Within HSE, an O vacancy with added F near the interface of SiO2 on Si0.75Ge0.25(001) strained to Si (1.8 Å from interface 1 on the amorphous SiO$_2$ side) (remark: one site in one model; not checked against measurements) is found to have a binding energy (positive if bound) relative to interstitial F 5.3 Å into the amorphous SiO2 (Fermi level at the CBM of Si0.75Ge0.25) of 0.78 eV.